{"formula": "PdPtAgAl", "sg": "P4mm", "xc": "r2SCAN", "absorption cross section per particle volume (C_abs/V) for a small sphere immersed in water, 400 to 700 nm [μm²/μm³]": 24, "absorption cross section per particle volume (C_abs/V) for a small sphere immersed in water, 700 to 1350 nm [μm²/μm³]": 4.6}
{"formula": "RbHgSnTe3", "sg": "Cmcm", "xc": "r2SCAN+rVV10", "absorption cross section per particle volume (C_abs/V) for a small sphere immersed in water, 400 to 700 nm [μm²/μm³]": 8.0, "absorption cross section per particle volume (C_abs/V) for a small sphere immersed in water, 700 to 1350 nm [μm²/μm³]": 3.7}
{"formula": "Ag2Au3Zn3", "sg": "Immm", "xc": "r2SCAN", "absorption cross section per particle volume (C_abs/V) for a small sphere immersed in water, 400 to 700 nm [μm²/μm³]": 22, "absorption cross section per particle volume (C_abs/V) for a small sphere immersed in water, 700 to 1350 nm [μm²/μm³]": 1.2}
{"formula": "La8RuIn2", "sg": "C2/m", "xc": "r2SCAN", "absorption cross section per particle volume (C_abs/V) for a small sphere immersed in water, 400 to 700 nm [μm²/μm³]": 14, "absorption cross section per particle volume (C_abs/V) for a small sphere immersed in water, 700 to 1350 nm [μm²/μm³]": 4.2}
{"formula": "Ba3Pd6In5", "sg": "Immm", "xc": "r2SCAN", "absorption cross section per particle volume (C_abs/V) for a small sphere immersed in water, 400 to 700 nm [μm²/μm³]": 24, "absorption cross section per particle volume (C_abs/V) for a small sphere immersed in water, 700 to 1350 nm [μm²/μm³]": 6.2}
{"formula": "Ba2AlSn3", "sg": "Cm", "xc": "r2SCAN", "absorption cross section per particle volume (C_abs/V) for a small sphere immersed in water, 400 to 700 nm [μm²/μm³]": 11, "absorption cross section per particle volume (C_abs/V) for a small sphere immersed in water, 700 to 1350 nm [μm²/μm³]": 4.7}
{"formula": "Ba2Pd6BiAs", "sg": "R-3m", "xc": "r2SCAN", "absorption cross section per particle volume (C_abs/V) for a small sphere immersed in water, 400 to 700 nm [μm²/μm³]": 22, "absorption cross section per particle volume (C_abs/V) for a small sphere immersed in water, 700 to 1350 nm [μm²/μm³]": 7.1}
{"formula": "Y3RhPt2InGe2", "sg": "Amm2", "xc": "r2SCAN", "absorption cross section per particle volume (C_abs/V) for a small sphere immersed in water, 400 to 700 nm [μm²/μm³]": 12, "absorption cross section per particle volume (C_abs/V) for a small sphere immersed in water, 700 to 1350 nm [μm²/μm³]": 5.6}
{"formula": "Rh7Pt5", "sg": "C2/m", "xc": "r2SCAN", "absorption cross section per particle volume (C_abs/V) for a small sphere immersed in water, 400 to 700 nm [μm²/μm³]": 7.4, "absorption cross section per particle volume (C_abs/V) for a small sphere immersed in water, 700 to 1350 nm [μm²/μm³]": 1.5}
{"formula": "Ag5F6", "sg": "C2/m", "xc": "r2SCAN", "absorption cross section per particle volume (C_abs/V) for a small sphere immersed in water, 400 to 700 nm [μm²/μm³]": 4.8, "absorption cross section per particle volume (C_abs/V) for a small sphere immersed in water, 700 to 1350 nm [μm²/μm³]": 20}
{"formula": "Zr3AlC2 MAX phase", "xc": "r2SCAN", "absorption cross section per particle volume (C_abs/V) for a small sphere immersed in water, 400 to 700 nm [μm²/μm³]": 14, "absorption cross section per particle volume (C_abs/V) for a small sphere immersed in water, 700 to 1350 nm [μm²/μm³]": 6.9}
{"formula": "RhNb3Se6", "sg": "P6322", "xc": "r2SCAN", "absorption cross section per particle volume (C_abs/V) for a small sphere immersed in water, 400 to 700 nm [μm²/μm³]": 10, "absorption cross section per particle volume (C_abs/V) for a small sphere immersed in water, 700 to 1350 nm [μm²/μm³]": 6.2}
{"formula": "Ni3Zn2Al2", "sg": "R-3m", "xc": "r2SCAN", "absorption cross section per particle volume (C_abs/V) for a small sphere immersed in water, 400 to 700 nm [μm²/μm³]": 27, "absorption cross section per particle volume (C_abs/V) for a small sphere immersed in water, 700 to 1350 nm [μm²/μm³]": 4.3}
{"formula": "Ba2AgZn3Ge4", "sg": "P-4m2", "xc": "r2SCAN", "absorption cross section per particle volume (C_abs/V) for a small sphere immersed in water, 400 to 700 nm [μm²/μm³]": 15, "absorption cross section per particle volume (C_abs/V) for a small sphere immersed in water, 700 to 1350 nm [μm²/μm³]": 8.4}
{"formula": "Sr3Cd8Ge4", "sg": "I4/mmm", "xc": "r2SCAN", "absorption cross section per particle volume (C_abs/V) for a small sphere immersed in water, 400 to 700 nm [μm²/μm³]": 12, "absorption cross section per particle volume (C_abs/V) for a small sphere immersed in water, 700 to 1350 nm [μm²/μm³]": 7.0}
{"formula": "CaZn5", "sg": "Pnma", "xc": "r2SCAN", "absorption cross section per particle volume (C_abs/V) for a small sphere immersed in water, 400 to 700 nm [μm²/μm³]": 12, "absorption cross section per particle volume (C_abs/V) for a small sphere immersed in water, 700 to 1350 nm [μm²/μm³]": 4.7}
{"formula": "Sc2HfRh5Si2", "sg": "P4/mbm", "xc": "r2SCAN", "absorption cross section per particle volume (C_abs/V) for a small sphere immersed in water, 400 to 700 nm [μm²/μm³]": 14, "absorption cross section per particle volume (C_abs/V) for a small sphere immersed in water, 700 to 1350 nm [μm²/μm³]": 5.2}
{"formula": "Ba3Au2Ga4", "sg": "C2/m", "xc": "r2SCAN", "absorption cross section per particle volume (C_abs/V) for a small sphere immersed in water, 400 to 700 nm [μm²/μm³]": 26, "absorption cross section per particle volume (C_abs/V) for a small sphere immersed in water, 700 to 1350 nm [μm²/μm³]": 6.2}
{"formula": "Ti2Cu", "sg": "I4/mmm", "xc": "r2SCAN", "absorption cross section per particle volume (C_abs/V) for a small sphere immersed in water, 400 to 700 nm [μm²/μm³]": 16, "absorption cross section per particle volume (C_abs/V) for a small sphere immersed in water, 700 to 1350 nm [μm²/μm³]": 3.8}
{"formula": "LaRhPdAl2", "sg": "P4/nmm", "xc": "r2SCAN", "absorption cross section per particle volume (C_abs/V) for a small sphere immersed in water, 400 to 700 nm [μm²/μm³]": 22, "absorption cross section per particle volume (C_abs/V) for a small sphere immersed in water, 700 to 1350 nm [μm²/μm³]": 5.4}
{"formula": "Ta2Ru3Ga", "sg": "Cmmm", "xc": "r2SCAN", "absorption cross section per particle volume (C_abs/V) for a small sphere immersed in water, 400 to 700 nm [μm²/μm³]": 6.4, "absorption cross section per particle volume (C_abs/V) for a small sphere immersed in water, 700 to 1350 nm [μm²/μm³]": 4.1}
{"formula": "ScMo2Al", "sg": "F-43m", "xc": "r2SCAN", "absorption cross section per particle volume (C_abs/V) for a small sphere immersed in water, 400 to 700 nm [μm²/μm³]": 11, "absorption cross section per particle volume (C_abs/V) for a small sphere immersed in water, 700 to 1350 nm [μm²/μm³]": 4.1}
{"formula": "CaPd3Al5", "sg": "Cmcm", "xc": "r2SCAN", "absorption cross section per particle volume (C_abs/V) for a small sphere immersed in water, 400 to 700 nm [μm²/μm³]": 26, "absorption cross section per particle volume (C_abs/V) for a small sphere immersed in water, 700 to 1350 nm [μm²/μm³]": 3.7}
{"formula": "Yb2C3", "sg": "I-43d", "xc": "r2SCAN", "absorption cross section per particle volume (C_abs/V) for a small sphere immersed in water, 400 to 700 nm [μm²/μm³]": 42, "absorption cross section per particle volume (C_abs/V) for a small sphere immersed in water, 700 to 1350 nm [μm²/μm³]": 8.6}